Simulation summary

Task: estimate the r2SCAN+rVV10 result for the etch step HBr(g) → Br (on 3 In) + H (on 1 O) (HBr splitting its H-Br bond, starting over In and O) on In2O3(111) (bixbyite, fluorinated, 3.4 bridging F/nm²) (A_cell = 1.78 nm²) (remark: not checked against measurements; no saddle was found).
Answer: activation energy relative to the start of the reaction path 0.00 eV

Task: estimate the r2SCAN+rVV10 result for the reaction C3H9Si* + H2O → C3H10OSi + H* at a full inhibitor layer of (dimethylamino)trimethylsilane (bound by SiMe3(NMe2) + H* → SiC3H9* + C2H7N; 2.7 per nm²) on a-Al2O3 (7.2 OH/nm²) (in-plane cell area 1.11 nm²) (remark: this method missed its lab check on layers' densities and losses; a higher saddle may lie on the way; a lower path may exist; one patch of a glass that a learned potential made; the slab has a lower form).
Answer: activation barrier relative to the adsorbed state 1.81 eV and ΔE‡ relative to the separated reactants 0.90 eV

Q: What does r2SCAN+rVV10 give for the reaction MoO2Br2 → MoO2Br* + Br* on clean TiN(100) surface (in-plane cell area 1.16 nm²) (remark: this method missed its lab check on barriers)?
A: The activation barrier relative to the adsorbed state is 0.67 eV and the ΔE‡ relative to the separated reactants is -4.20 eV.

Task: estimate the r2SCAN+rVV10 result for the reaction SiHCl3(g) → SiHCl2* + Cl* (dissociative adsorption) at the two atoms of one dimer (bare Si and bare Si) on Si(001)-(2×1) with spectator H adatoms and a single Ga atom in the closest equivalent top-layer site without a direct bond to the reaction site (Ga without H, 2.36 nm² supercell) (remark: this method missed its lab check on barriers).
Answer: Ea from the adsorbed state 0.25 eV, ΔETS with reactants at infinite separation as reference -0.23 eV, reverse barrier height Eb,rev 2.21 eV and max(Ej − Ei) over all states i and later states j of the reaction path 0.25 eV